Simulation summary

- SnGe2SiO8 (space group P-1): r²SCAN+D3(BJ) conduction-band effective mass 0.29 m₀